crystal	system	theory	remark	result
amorphous In-Zn oxide (In:Zn = 1:2)	O atom (bonded to 1 In and 3 Zn; 2.64 Å from the defect) (the higher in coupling of 2 such) at an O vacancy holding one H (charge -1; as H on metal; the missing O was bonded to 2 In and 2 Zn; nearest metals Zn at 1.9 Å, Zn at 2.0 Å, In at 2.2 Å, In at 2.4 Å and Zn at 3.3 Å)	HSE06 on r²SCAN geometries	such values missed their lab check; a learned potential made the glass; it may ionize in a larger cell; metals trap two of the electrons, and in HSE06 such forms are almost never as stable as charge +1	quadrupole coupling C_Q of ¹⁷O 2.70 MHz
amorphous InGaZnO4 of low density (5.24 g/cm³)	O atom (bonded to 2 Ga and 1 Zn; 3.33 Å from the defect) at interstitial H (charge -1; as a hydroxyl; nearest metals Zn at 2.4 Å, Ga at 2.6 Å, In at 2.6 Å, In at 2.7 Å and Ga at 2.9 Å)	r²SCAN	such values missed their lab check; a learned potential made the glass; metals trap two of the electrons, and in HSE06 such forms are almost never as stable as charge +1	quadrupole coupling C_Q of ¹⁷O 4.99 MHz; field-gradient asymmetry η 0.64